{"compound": "HfSnS2", "space_group": "R-3m, rhombohedral", "method": "PBEsol", "N(E) within ~0.2 eV of EF [states/eV per atom]": 0.431, "⟨vF⟩ [10⁵ m/s]": 7.056, "Hill-averaged shear modulus GH [GPa]": 20.21, "Hill Young's modulus EH [GPa]": 54.43, "stiffness matrix element C11 [GPa]": 112.2, "stiffness matrix element C12 [GPa]": 35.59}
{"compound": "Sc4HfRu", "space_group": "P4/mmm, tetragonal", "system": "Y-for-Sc substitution (13-fold site), 1 in 16", "method": "MACE-MPA-0 (machine-learned potential)", "energy of substitution [eV]": 0.4}
{"compound": "Nb4W3", "space_group": "R-3m", "system": "(0001) surface, 13.0 Å film", "method": "r2SCAN", "avg. NN distance rNN [Å]": 2.681, "distance between the top and bottom atomic planes of the slab [Å]": 11.44, "smallest interatomic separation [Å]": 2.488}
{"compound": "CaPb", "space_group": "P4/mmm", "system": "(110) surface, 15.1 Å film", "method": "HSE06", "work function [eV]": 3.0}
{"compound": "V4Cr2Mn3", "space_group": "P-3m1, trigonal", "system": "(10-10) surface, 13.9 Å film", "method": "r2SCAN", "avg. NN distance rNN [Å]": 2.366, "distance between the top and bottom atomic planes of the slab [Å]": 12.53, "smallest interatomic separation [Å]": 2.163}
{"compound": "Sn2GeSi5", "space_group": "Cmm2", "system": "neutral Si-on-Ge antisite, 32-atom cell, from the pure elements", "method": "LDA", "remark": "doubtful: it includes the strain energy of another functional's geometry", "formation enthalpy [eV]": 0.1}
{"compound": "PuWC2", "space_group": "Pnma, orthorhombic", "system": "neutral Pu vacancy, 32-atom cell", "method": "PBEsol", "N(E) within ~0.4 eV of EF [states/eV per atom]": 1.230, "spin polarization P close to the Fermi level [%]": 10.65, "total magnetization of the cell [μB]": 4.514}
{"compound": "RbAuC2", "space_group": "P4/mmm", "method": "r2SCAN", "ΔEf [eV/atom]": 0.1}
{"compound": "chalcopyrite zinc silicon arsenide", "space_group": "I-42d, tetragonal", "measured": "band gap = 1.7 eV (chalcopyrite, 300 K, direct)", "method": "rev-vdW-DF2", "computed maximum gap around the Fermi energy [eV]": 0.889, "computed highest occupied to lowest unoccupied eigenvalue gap [eV]": 0.889}
{"compound": "NaLiZnO2", "space_group": "C2/m, monoclinic", "method": "r2SCAN", "average electron effective mass [m0]": 0.39}
{"compound": "D03 triiron silicide", "system": "vanadium-for-Si substitution, 1 in 8", "method": "PBEsol", "remark": "doubtful", "energy of substitution [eV]": 1.0}
{"compound": "NbIr3", "space_group": "P63/mmc, hexagonal", "method": "rVV10+SOC", "ΔEf [eV/atom]": -0.6}
{"compound": "Sn2Se3", "space_group": "R-3c", "system": "(0001) surface, 6.5 Å film", "method": "HSE06", "remark": "doubtful: this k-mesh is coarse for a metal", "E_vac − E_CBM [eV]": 4.2}
{"compound": "Be2Cd2Zn3S7", "space_group": "Cm, monoclinic", "system": "neutral Zn antisite on the Be site (site 1 of 2), 42-atom cell, from the pure elements", "method": "SevenNet-l3i5 (machine-learned potential)", "formation enthalpy [eV]": 0.3}
{"compound": "La2AgGa2", "space_group": "P4/mbm, tetragonal", "system": "(100) surface, 14.2 Å film", "method": "PBEsol", "N(E) within ~0.2 eV of EF [states/eV per atom]": 0.958}
{"compound": "AuSbS2", "space_group": "P-1, triclinic", "system": "Cd-for-Sb substitution, 1 in 8", "method": "HSE06", "computed maximum gap around the Fermi energy [eV]": 1.340, "computed highest occupied to lowest unoccupied eigenvalue gap [eV]": 0.000}
{"compound": "Ca4N2ClI", "space_group": "R-3m", "system": "(11-20) surface, 7.4 Å film", "method": "HSE06", "computed direct band gap [eV]": 2.006}
{"compound": "Ti3Ni5", "space_group": "P4/mmm, tetragonal", "system": "(110) surface, 8.7 Å film", "method": "WC", "remark": "doubtful: it includes the strain energy of another functional's geometry", "specific surface energy [J m-2]": 2.3}
{"compound": "two-layer pseudowollastonite (calcium metasilicate)", "space_group": "C2/c, monoclinic", "system": "Sb-for-Ca substitution (site 2 of 2), 1 in 6", "method": "r2SCAN", "total magnetization of the cell [μB]": 1, "largest local magnetic moment (spin contribution) [μB]": 0.164}
{"compound": "MnNiZn6", "space_group": "P4/mmm, tetragonal", "system": "Co-for-Ni substitution, 1 in 4", "method": "PBEsol", "remark": "doubtful", "total magnetization of the cell [μB]": 11.56}
{"compound": "NaCaLaF6", "space_group": "P3, trigonal", "system": "neutral F vacancy (next to 2 Ca, 8 F, 1 La and 1 Na), 27-atom cell", "method": "r2SCAN+rVV10", "computed maximum gap around the Fermi energy [eV]": 5.883, "computed highest occupied to lowest unoccupied eigenvalue gap [eV]": 1.072}
{"compound": "CaY2Al9", "space_group": "R-3m", "system": "neutral Y-on-Al antisite (site 2 of 3), 48-atom cell", "method": "HSEsol", "N(E) within ~0.4 eV of EF [states/eV per atom]": 0.373}
{"compound": "BaPd2InAl", "space_group": "P4/nmm, tetragonal", "method": "PET-OMAD-S (machine-learned potential)", "bulk modulus B0 [GPa]": 73}
{"compound": "V9Mo", "space_group": "C2/m", "method": "r2SCAN+SOC", "N(E) within ~0.4 eV of EF [states/eV per atom]": 1.432}
{"compound": "BaCa3Al8", "space_group": "R3m", "system": "neutral Ba-on-Ca antisite (next to 12 Al, 3 Ba and 1 Ca), 48-atom cell", "method": "optB88-vdW", "N(E) within ~0.4 eV of EF [states/eV per atom]": 0.520}
{"compound": "TiCu2", "space_group": "Fd-3m, cubic", "system": "vanadium-for-Ti substitution, 1 in 8", "method": "PBEsol", "energy of substitution [eV]": 0.5}
{"compound": "Co5Si", "space_group": "P4/mmm, tetragonal", "system": "(110) surface, 9.1 Å film", "method": "HSE06", "remark": "doubtful: the cells may be in different spin or electronic states, so their differences needn't come from the stated change", "N(E) within ~0.2 eV of EF [states/eV per atom]": 0.235, "spin polarization P close to the Fermi level [%]": 19.56, "largest local magnetic moment (spin contribution) [μB]": 2.238}
{"compound": "FeRh5Ga4", "space_group": "P4/mmm", "system": "(110) surface, 4.2 Å film", "method": "r2SCAN", "work function [eV]": 4.8}
{"compound": "NaTlO2", "space_group": "I41/amd", "system": "(101) surface, 12.8 Å film", "method": "r2SCAN", "computed band gap [eV]": 1.3}
{"compound": "A15 Ta3Au", "method": "r2SCAN+SOC", "N(E) within ~0.4 eV of EF [states/eV per atom]": 1.029}
{"compound": "Ca3SbBr3", "space_group": "Pm-3m, cubic", "system": "neutral Sb interstitial, 28-atom cell", "method": "PBEsol", "largest host-atom relaxation distance [Å]": 1.640}
{"compound": "Gadox (GOS)", "system": "(11-20) surface, 7.6 Å film", "method": "r2SCAN", "specific surface energy [J m-2]": 1.2}